compound & symmetry & system & theory & remark & highest optical phonon frequency at Γ [cm⁻¹] \\
\hline
Sb₆S₃Se₂Te₄ & Cm & - & PET-OMat-S+D3(BJ) (machine-learned potential) & without LO-TO splitting & 245 \\
VWMoSi₆ & Fmm2 & - & PET-MAD-S 1.6 (machine-learned potential) & without LO-TO splitting & 454 \\
HfSi2C3 & Imm2 & - & SevenNet-0 (machine-learned potential) & without LO-TO splitting & 776 \\
LiVF₆ & C2/m & -2.4% [001] uniaxial strain & r²SCAN+D3(BJ) & without LO-TO splitting & 692 \\
PdCuAl₂ & P4/mmm & using the PdCuZn₂ cell parameters & rev-vdW-DF2 & without LO-TO splitting & 340 \\
In3BN3P & P3m1 & +2% biaxial strain in the (11-20) plane, other dimensions held & MACE-MPA-0 (machine-learned potential) & without LO-TO splitting & 742 \\
Ca₂MgNi₂ & Immm & - & PBEsol & without LO-TO splitting & 260 \\
AgInAu & Ima2 & - & PET-OMAD-S (machine-learned potential) & without LO-TO splitting & 196 \\
Au₂S (digold sulfide) & Pn-3m & at p = 1 GPa & PBEsol & without LO-TO splitting & 417 \\
CaY₂SnO₆ & R3 & (10-10) biaxial strain, ε = +4.5% & r2SCAN & without LO-TO splitting & 569 \\
Mg₆RhIn₂ & P-62m & - & PBEsol & without LO-TO splitting & 265 \\
RbYS₂ & P6₃/mmc & - & HSE06 & without LO-TO splitting & 314 \\
ordered Sn₀.₂₅Si₀.₂₅Ge₀.₅ & Pmm2 & - & PBEsol & without LO-TO splitting & 355 \\
BeSiAs₂ & Pna2₁ & - & r2SCAN & without LO-TO splitting & 534 \\
Tl₂Se (dithallium selenide) & P-3m1 & - & PBEsol & without LO-TO splitting & 100 \\
Cd4Zn2Se2Te3S & P1 & +2% biaxial strain in the (100) plane, other dimensions held & Stillinger-Weber (force field) & without LO-TO splitting & 382 \\